First-principles data

With r²SCAN, we obtain for indium niobate (space group P2/c, no. 13) a density of 6.22 g/cm³, an energy above competing phases of -54 meV/atom and a cohesive energy of 5.88 eV/atom.